First-principles data

MACE-MPA-0 (machine-learned potential) run on monoclinic PbSn₃S₂Se₂ [C2/m, #12] finished: aggregate shear-wave velocity V_S = 1.825 km/s, Θ_D (elastic) = 202.7 K